Cd3Se2S in P3m1
functional: QSGW
minimum vertical gap E_g,dir in qsGW: 2.30 eV